Computed values

We ran WC on an Al atom occupying a Si lattice site (Al_Si) (next to 1 Ge and 3 Si) in Si2GeSn [P2/m, #10] (1/16 substitution) (remark: doubtful: it includes the strain energy of another functional's geometry) and found that its energy of substitution is -0.33 eV. When Al substituting for Si in TiPdSi [Pnma] (1 in 8) is calculated with SevenNet-l3i5+D3(BJ) (machine-learned potential), the energy of substitution is 1.04 eV. When a Mn atom occupying a Ti lattice site (Mn_Ti) (14-fold site) in Ti5Ni3 [P4/mmm, #123] (1/20 substitution) is calculated with HSE06, the energy of substitution is 2.75 eV. When Ga substituting for Tl in AuTlS2 [P4/mbm] (1 in 8) is calculated with r2SCAN, the energy of substitution is 1.01 eV. When Mg substituting for Co in Heusler NbCo2Al [Fm-3m] (1 in 16) is calculated with vdW-DF2 (remark: doubtful: it includes the strain energy of another functional's geometry), the energy of substitution is 1.61 eV. When a Cl atom occupying a Te lattice site (Cl_Te) in Ag2Te2Se [P-1, #2] (1/14 substitution) is calculated with MS-B86bl (remark: doubtful: it includes the strain energy of another functional's geometry), the energy of substitution is -0.59 eV. We ran HSE06 on a Si atom occupying a Ga lattice site (Si_Ga) (site 1 of 3) in Sc2In3Ga3N8 [P3m1, #156] (1/12 substitution) (remark: doubtful) and found that its energy of substitution is -0.19 eV. We ran MACE-MPA-0 (machine-learned potential) on a Ba atom occupying a Lu lattice site (Ba_Lu) in LuH3 [P-3c1, #165] (1/6 substitution) and found that its energy of substitution is 3.40 eV. When Ag substituting for Au in Ti4AuC2As [P-6m2] (1 in 4) is calculated with vdW-DF-cx (remark: doubtful: it includes the strain energy of another functional's geometry), the energy of substitution is 0.76 eV. We ran PET-OMat-S (machine-learned potential) on an Au atom occupying an Ir lattice site (Au_Ir) in RuIr [I41/amd, #141] (1/16 substitution) and found that its energy of substitution is 1.29 eV. When Bi substituting for Te (6-fold site) in La2Te3MoO12 [Pnma] (1 in 12) is calculated with PBEsol, the energy of substitution is 1.27 eV. We ran PBEsol on a Pb atom occupying an In lattice site (Pb_In) in Sc4InSe6 [P21/m, #11] (1/4 substitution) and found that its energy of substitution is -0.20 eV. When a H atom occupying an O lattice site (H_O) (4-fold site) in pyrochlore-type In2Si2O7 (1/28 substitution) is calculated with r2SCAN+D3(BJ), the energy of substitution is 5.96 eV. When As substituting for O in Ba3NiN2O [P4/mmm] (1 in 4) is calculated with r2SCAN+rVV10, the energy of substitution is 4.68 eV. When a Sn atom occupying an Al lattice site (Sn_Al) (site 2 of 3) in La2PtCu3Al4 [C222, #21] (1/12 substitution) is calculated with PBEsol, the energy of substitution is -0.30 eV. We ran BEEF-vdW on Pd substituting for Cu in Rh2PtCuAl8 [C222] (1 in 4) (remark: doubtful: it includes the strain energy of another functional's geometry) and found that its energy of substitution is -1.03 eV.